With ωB97M-V//r2SCAN+rVV10, we obtain for the ligand transfer F* + BBr3 → Br* + BFBr2, which hands Br to the added Al atom (originally bonded to 5 F) on α-AlF3(01-12) with one added AlF3 unit (1.92 nm² cell) (remark: r2SCAN+rVV10 missed its lab check on barriers; a more strongly bound state lies off this path; the barrier may be largely the molecule's release from another site) a highest overall barrier between any state and a later state, with the desorption step counted of 0.82 eV. Calculations on outward diffusion of S at the Si-terminated NbSi2(10-12) surface (1.0 S atoms/nm², from its most stable site up to 2.15 Å deep to that on the surface) with rev-vdW-DF2 (remark: not checked against measurements; a host atom moved far off its site; metastable, as a structure with a displaced host atom lies over 1 eV lower; a lower route may have been missed; the saddle leads to a state with a displaced host atom) yield an energy barrier for the entire pathway, neglecting zero-point vibrational energy of 0.23 eV.